Calculated properties

We ran r²SCAN on interstitial O in a stack of monoclinic HfO2(010) between Pt(111) electrodes (2.9 Å inside the electrode from interface 1, 9.4×10¹³ per cm²) (remark: one site in one model) and found that its distance from the O atom to its nearest bonded neighbour, Pt is 1.97 Å and its net atomic charge of O from Bader analysis is -0.84 e.